DFT results

LAK predicts that In5PAs4 in Imm2 (remark: doubtful: it includes the strain energy of another functional's geometry) has a formation enthalpy of -0.44 eV/atom.